We ran r2SCAN+rVV10 on TaSr2O4 (I4/mmm) (pressurized to 2 GPa) and found that its N(E) within ~0.2 eV of EF is 0.345 states/eV per atom.